An O atom (bonded to 2 In and 2 Zn at 1.96 to 2.22 Å) in low-density non-crystalline InGaZnO4 (mass density 5.24 g/cm³) (defect-free quenched configuration #3) was studied in HSE06 on r2SCAN geometries (remark: such values missed their lab check; a learned potential made the glass), where its nuclear quadrupole coupling constant C_Q of ¹⁷O equals 2.95 MHz.